Q: What does DFT (LDA) give for GaB2Sb3 (P3m1)?
A: The atomic volume is 20.9 A^3/atom.

Task: estimate the DFT-PBE result for In$_2$GaAl$_3$N$_6$ (Cm) ((001)-plane biaxial strain: -1.2%).
Answer: atomic volume 12.3 A^3/atom